First-principles data

Al₂MgN in P6₃/mmc | SevenNet-0 (machine-learned potential) (remark: doubtful: it relaxed to a cell whose proportions differ from the given one's by over 8%) | elastic stiffness constant C44: 5.84 GPa | VRH Poisson's ratio: 0.432 | longitudinal sound velocity vl (polycrystalline): 6.133 km s⁻¹ | polycrystalline transverse sound velocity: 2.127 km s⁻¹ | Debye temperature ΘD from the average sound velocity: 294.2 K
Bi₄Sc₅Se in I4/m | PET-OMAD-S (machine-learned potential) | elastic stiffness constant C44: 24.10 GPa | VRH Poisson's ratio: 0.263 | longitudinal sound velocity vl (polycrystalline): 3.902 km s⁻¹ | polycrystalline transverse sound velocity: 2.212 km s⁻¹ | Debye temperature ΘD from the average sound velocity: 250.9 K
MoNbSi₂C₄ in P3m1, P3m1-type order, 30% pairs of dissimilar atoms | PET-OMat-S (machine-learned potential) | elastic stiffness constant C44: 35.90 GPa | ω_max(Γ) of the simulation cell: 774.3 cm^-1 | E − E(P3m1 order, 40% unlike pairs): -54.23 meV atom⁻¹ | VRH Poisson's ratio: 0.345 | longitudinal sound velocity vl (polycrystalline): 7.478 km s⁻¹ | polycrystalline transverse sound velocity: 3.636 km s⁻¹
AlGaPd₂Cd₄ in P6̄m2 | PET-OMat-S (machine-learned potential) | elastic stiffness constant C44: 36.99 GPa | VRH Poisson's ratio: 0.304 | longitudinal sound velocity vl (polycrystalline): 4.060 km s⁻¹ | polycrystalline transverse sound velocity: 2.155 km s⁻¹ | Debye temperature ΘD from the average sound velocity: 268.4 K
Ti₅Sc₃N₈ in R3̄m | MACE-MPA-0 (machine-learned potential) | elastic stiffness constant C44: 172.5 GPa | VRH Poisson's ratio: 0.216 | longitudinal sound velocity vl (polycrystalline): 9.706 km s⁻¹ | polycrystalline transverse sound velocity: 5.839 km s⁻¹ | Debye temperature ΘD from the average sound velocity: 885.2 K
Au₄Si₃Sb in I4/mmm | PET-OMat-S (machine-learned potential) | elastic stiffness constant C44: 1.32 GPa | VRH Poisson's ratio: 0.435
GaPdZr in P6₃/mmc | PET-OMat-S (machine-learned potential) | elastic stiffness constant C44: 36.39 GPa | VRH Poisson's ratio: 0.323 | longitudinal sound velocity vl (polycrystalline): 4.740 km s⁻¹ | polycrystalline transverse sound velocity: 2.422 km s⁻¹ | Debye temperature ΘD from the average sound velocity: 312.6 K
Zn₂Cd₆Se₅Te₃ in P3m1 | Stillinger-Weber (force field) | elastic stiffness constant C44: 22.66 GPa | VRH Poisson's ratio: 0.290 | longitudinal sound velocity vl (polycrystalline): 3.820 km s⁻¹ | polycrystalline transverse sound velocity: 2.077 km s⁻¹ | Debye temperature ΘD from the average sound velocity: 225.8 K